Task: estimate the HSE06 result for gadolinium titanium niobate (P21/c, No. 14).
Answer: calculated least direct gap 5.15 eV, density 5.56 g/cm³ and energy above competing phases 11 meV/atom

Task: estimate the r2SCANh result for UZr23CO23N16 (Pm, No. 6).
Answer: net moment 0.00 μB/atom

Task: estimate the a hydrogen-like model (on r2SCAN's band mass) result for F_O in Sr4Zr3O10 (Pbca, No. 61) (remark: a hydrogen-like estimate).
Answer: defect's deepest level by HSE06, from the nearer band edge 0.01 eV and dopant donor level below the conduction-band bottom, by HSE06 0.01 eV

Task: estimate the r²SCAN result for Na4B2O5 (C2/c, No. 15).
Answer: energy of formation -2.17 eV/atom